Simulation summary

| formula | space group | case | method | remark | result |
|---|---|---|---|---|---|
| monoclinic hafnium(IV) oxide | - | substitutional Rh impurity at the Hf site (RhHf), N↑ − N↓ equivalent to 1 μB at q = 0 and 0 μB at q = -1 | hybrid DFT (HSE06) | - | configuration-coordinate difference ΔQ between the q = 0 and q = -1 equilibrium geometries 1.50 amu^½ Å; maximum ionic displacement between the 0 and -1 charge states 0.11 Å |
| 4H-carborundum | - | native C interstitial (Cᵢ), N↑ − N↓ equivalent to 0 μB at q = +2 and 1 μB at q = +1 | DFT (r2SCAN) | - | configuration-coordinate difference ΔQ between the q = +2 and q = +1 equilibrium geometries 1.00 amu^½ Å; maximum ionic displacement between the +2 and +1 charge states 0.08 Å |
| wurtzite zinc monoxide | - | substitutional Pd impurity at the Zn site (PdZn), N↑ − N↓ equivalent to 3 μB at q = +1 and 2 μB at q = 0 | hybrid DFT (HSE06) | - | configuration-coordinate difference ΔQ between the q = +1 and q = 0 equilibrium geometries 2.82 amu^½ Å; maximum ionic displacement between the +1 and 0 charge states 0.21 Å |
| c-elemental silicon | - | Mn at a substitutional site (MnSi), N↑ − N↓ equivalent to 3 μB at q = 0 and 4 μB at q = -1 | HISS | may be a broken-symmetry spin state | configuration-coordinate difference ΔQ between the q = 0 and q = -1 equilibrium geometries 2.26 amu^½ Å; maximum ionic displacement between the 0 and -1 charge states 0.15 Å |
| beta-trisilicon tetranitride | - | substitutional P impurity at the N site (PN), N site with 3 Si ligands, mean bond length 1.74 Å, net spin moment 1 μB when the charge is +1 and 0 μB when it is 0, metastable geometry at charge +1 | hybrid DFT (HSE06) | one charge is never the lowest (negative U) | configuration-coordinate difference ΔQ between the q = +1 and q = 0 equilibrium geometries 4.37 amu^½ Å; maximum ionic displacement between the +1 and 0 charge states 0.70 Å |
| α-aluminum(III) oxide | R-3c | Ru in an interstitial position (Ruᵢ), N↑ − N↓ equivalent to 1 μB at q = -1 and 0 μB at q = -2 | HISS | one charge is never the lowest (negative U) | configuration-coordinate difference ΔQ between the q = -1 and q = -2 equilibrium geometries 4.24 amu^½ Å; maximum ionic displacement between the -1 and -2 charge states 0.38 Å |
| α-quartz silicon(IV) oxide | - | vacancy-S pair (VO–SO), N↑ − N↓ equivalent to 0 μB at q = 0 and 1 μB at q = -1 | DFT (r2SCAN) | the same atoms are lower as another defect | configuration-coordinate difference ΔQ between the q = 0 and q = -1 equilibrium geometries 4.34 amu^½ Å; maximum ionic displacement between the 0 and -1 charge states 0.44 Å |
| cubic zinc monosulfide | - | substitutional Sn impurity at the Zn site (SnZn), N↑ − N↓ equivalent to 0 μB at q = +2 and 1 μB at q = +1 | DFT (r2SCAN) | - | configuration-coordinate difference ΔQ between the q = +2 and q = +1 equilibrium geometries 2.22 amu^½ Å; maximum ionic displacement between the +2 and +1 charge states 0.15 Å |
| monoclinic gallium sesquioxide | - | C in an interstitial position (Cᵢ), N↑ − N↓ equivalent to 0 μB at q = +4 and 1 μB at q = +3 | hybrid DFT (HSE06) | one charge is never the lowest (negative U) | configuration-coordinate difference ΔQ between the q = +4 and q = +3 equilibrium geometries 2.93 amu^½ Å; maximum ionic displacement between the +4 and +3 charge states 0.24 Å |
| cubic indium monophosphide | F-43m | substitutional O impurity at the P site (OP), N↑ − N↓ equivalent to 0 μB at q = +1 and 1 μB at q = 0 | DFT (r2SCAN) | - | configuration-coordinate difference ΔQ between the q = +1 and q = 0 equilibrium geometries 1.30 amu^½ Å; maximum ionic displacement between the +1 and 0 charge states 0.05 Å |
| monoclinic zirconium(IV) oxide | - | O-site vacancy (VO), O site with 3 Zr ligands, mean bond length 2.09 Å, net spin moment 1 μB when the charge is +1 and 0 μB when it is 0, metastable geometry at charge 0 | hybrid DFT (HSE06) | - | configuration-coordinate difference ΔQ between the q = +1 and q = 0 equilibrium geometries 2.36 amu^½ Å; maximum ionic displacement between the +1 and 0 charge states 0.17 Å |
| V_O near the SiO₂/Si(111) interface | - | at a depth of 2.5 Å in amorphous SiO₂ from interface 2, 2-fold coordinated by Si | hybrid DFT (HSE06) | one site in one model; a metastable level; a lower state of another sort isn't counted; this method missed its lab check; includes rebonding | configuration-coordinate difference ΔQ between the +2 and +1 charge states 6.9 amu^½ Å |
| germanium-I | - | Mn at a substitutional site (MnGe), N↑ − N↓ equivalent to 3 μB at q = 0 and 4 μB at q = -1 | HISS | may be a broken-symmetry spin state | configuration-coordinate difference ΔQ between the q = 0 and q = -1 equilibrium geometries 1.84 amu^½ Å; maximum ionic displacement between the 0 and -1 charge states 0.08 Å |
| wurtzite GaN | P63mc | Ag on Ga's site, net spin 1 μB at charge -1 and 0 μB at charge -2, in a metastable form at charge -1 | HISS | - | configuration-coordinate difference ΔQ between the q = -1 and q = -2 equilibrium geometries 1.14 amu^½ Å; maximum ionic displacement between the -1 and -2 charge states 0.10 Å |